r2SCAN+rVV10 predicts that one Ag atom on free-standing 1L 1H-MoS₂ with a 21.8°-misoriented 5-7 tilt boundary with S-S bonds (remark: this method missed its lab check; the path didn't fully converge) has a transition-state energy for penetration relative to the free atom of -0.54 eV, an energy at the through-sheet saddle point with respect to bulk silver of 2.63 eV and an energy of the penetration transition state referenced to the adatom on the pristine sheet of 0.33 eV.